Simulation summary

formula & method & remark & reaction barrier referenced to the separately adsorbed reactants [eV] \\
\hline
surface reaction Si2H6_ads + Br_ads → SiH3SiH2_ads + HBr_ads on Si-terminated Mo3Si(110) & r2SCAN+rVV10//rev-vdW-DF2 & the same calculation in rev-vdW-DF2 missed its lab check; an adsorbate has partly split & 1.00 \\
the reaction Al(N(CH3)2)2* + CuCl* → Al(N(CH3)2)2Cl* + Cu* on Al-terminated θ-CuAl2(001) & r2SCAN+rVV10//rev-vdW-DF2 & the same calculation in rev-vdW-DF2 missed its lab check; the barrier may be too low, as DFT didn't follow the whole path & 0.63 \\
elementary step H2O(ads) + Cl(ads) → HCl(ads) + OH(ads) on C54-TiSi2(111) with Si termination & rev-vdW-DF2 & this method missed its lab check & 0.34 \\
CH* + O* → OH* + C* on the Co(0001) surface & r2SCAN+rVV10//rev-vdW-DF2 & the same calculation in rev-vdW-DF2 missed its lab check & 1.61 \\